{"compound": "amorphous Al2O3 bearing 7.2 OH groups per square nanometer", "system": "Cl atom (in CH3Cl2Si; bonded to Si; one of 2 alike) of reacted SiMeCl3 (split into CH3Cl2Si (on O) and Cl (with no bond to the surface)), at a coverage of 0.90/nm²", "method": "r2SCAN on r2SCAN+rVV10 geometries", "remark": "one small patch, and a learned potential made the glass; the surface is metastable, as it has a lower form; other products may be lower", "Bader charge of Cl (ground state) [e]": -0.76, "Bader charge of Cl (with the core hole, counting its charge) [e]": 0.04, "adsorbate's gain of Bader electrons with the core hole (which overstates the charge transfer)": 0.10, "range of the initial-state Cl 2p3/2 shifts over the like atoms (highest less lowest) [eV]": 0.10}
{"compound": "gaseous RhI3⁺", "system": "doublet, rearranged, cation of: rhodium triiodide", "method": "r2SCAN-D4//ωB97X-D3(BJ)", "remark": "a ground state's spin is unsure", "electronic energy of the quartet relative to the doublet [eV]": 0.20}
{"compound": "bare NiAl(110)", "system": "Al atom (bonded to 3 C, and to 2 Ni and Al of the surface) of intact adsorbed AlEt3, coverage 1.08 per nm²", "method": "r2SCAN ΔSCF on r2SCAN+rVV10 geometries", "remark": "its lab check passed, but had no case like this; its calibration, in a metal, may not carry over", "core-level Al 2p3/2 binding energy (from the Fermi level, calibrated to one measured line) [eV]": 72.28}
{"compound": "melt-quenched amorphous InGaZnO4 (quench rate 270 K/ps)", "system": "O atom (bonded to 3 In and 1 Ga; 2.65 Å from the defect) at an O vacancy (charge 0; the missing O was bonded to 2 In and 1 Ga; nearest metals Ga at 1.6 Å, In at 1.7 Å, In at 2.5 Å, In at 3.5 Å and In at 3.5 Å)", "method": "r²SCAN", "remark": "not checked against measurements; a learned potential made the glass; with the core hole its sign may differ", "initial-state O 1s binding-energy shift (relative to its element's mean in the defect-free film) [eV]": 0.18, "initial-state O 1s binding-energy shift (relative to the same atom without the defect) [eV]": 0.20}